p(2×1)-O/Mo(110) (0.5 ML, threefold hollow), surface Mo atom (bonded to O and 10 Mo, and to O of the adsorbate; 1.1 Å below the adsorbate-free surface's top heavy atom; one of 3 alike) beside intact adsorbed RuO4, θ = 0.89 nm⁻² | r2SCAN on r2SCAN+rVV10 geometries (remark: partly dissociated, with a bond stretched by over 18%; at best metastable, as a reacted form is lower; a bond of the surface opens) | Bader effective charge of molybdenum in the ground state: 0.58 e | Bader charge on Mo in the core-hole state, including the charge of the hole: 0.15 e | full span of initial-state Mo 3d5/2 XPS shifts within the set of like atoms (highest − lowest): 0.14 eV